Compound; Theory; Valence offset (film less substrate) [eV]; Conduction offset (film less substrate) [eV]
I-42m Cu2CdSiTe4(001) on I4/mmm Bi2O2Se(101); r²SCAN+rVV10 with HSE06 band edges; 1.05; 1.24
Sr3BiN(110)/rhombohedral Al2O3(01-12) heterointerface; r²SCAN+rVV10 with HSE06 band edges; 4.27; -3.20
BaHI(001)/Sc2O3(100) heterointerface; r²SCAN+rVV10 with HSE06 band edges; 1.63; -0.562
La2O2Se(01-11)/KLaO2(10-14) heterointerface, coincidence cell 2; r²SCAN+rVV10 with HSE06 band edges; 1.19; -0.676
ZnGeAs2(110)/GaAs(110) heterointerface; r²SCAN+rVV10 with HSE06 band edges; 0.0882; -0.196
WS2(0001)/CaMg2As2(0001) heterointerface; r²SCAN+rVV10 with HSE06 band edges; -1.02; -1.36
SrS(100)/Sr3As4(110) heterointerface; r²SCAN+rVV10 with HSE06 band edges; -1.36; 0.927
Rb2HgO2(101)/monoclinic BiVO4(11-1) heterointerface, coincidence cell 2; r²SCAN+rVV10 with HSE06 band edges; 0.360; 0.614